When the Hofmann-type MOF Ni(tetrazine)[Pt(CN)4] (ε = −0.4%) is calculated with the DFT code (rVV10), the SO2 binding energy is 73.4 kJ mol⁻¹, the CO2 binding energy is 40.6 kJ mol⁻¹, the diameter of the largest sphere that can pass through the pores is 3.9 Å and the pore volume fraction is 52.7 %.